Computed values

Crystal; Symmetry; Functional; Other spins edge below the valence band top [eV]; Other spins edge above the conduction band bottom [eV]
MoP2O7; P21/c; r²SCAN+U; 1.46; 1.16
K3NpTi2O8; P-3m1; r²SCAN+U; 1.04; 0.71
YFeIrO6; P-31c; r²SCAN+U; 0.51; 1.23
Fr2RbGdF6; Fm-3m; r²SCAN; 0.91; 0.05
ScAm2TaO7; Imma; r²SCAN; 2.17; 1.61
Ni2Fe3V(PO4)6; R3; r²SCAN+U; 0.00; 0.01
LiMnPuO6; P-31c; r²SCAN+U; 0.17; 0.38
SrCu3Sn4O12; Im-3; r²SCAN; 0.46; 0.06
Cs3AmF7; Cm; r²SCAN; 0.99; 1.96
AgMo3O6(PO4)2; P21/m; r²SCAN+U; 0.51; 0.13
Na3CoGa3O8; R-3m; r²SCAN+U; 0.15; 0.27
NaTlUF6; P-31c; r²SCAN+U; 2.61; 0.59